First-principles data

bixbyite In2O3 in Ia-3, Ti on In's site next to Zn on In's site, charge +1, spin 1/2, on the In site with 6 O at a mean 2.19 Å and the In site with 6 O at a mean 2.19 Å, about C1 symmetry, nucleus: In with 6 O at 2.15 to 2.19 Å, 2.16 Å from the atom with the most spin; HSE (remark: a lower, rearranged state exists; the isotropic part lacks core polarization); principal ¹¹⁵In hyperfine coupling constant of smallest magnitude -115 MHz; ¹¹⁵In A-tensor principal component (middle in magnitude) -117 MHz; principal ¹¹⁵In hyperfine coupling constant of largest magnitude -126 MHz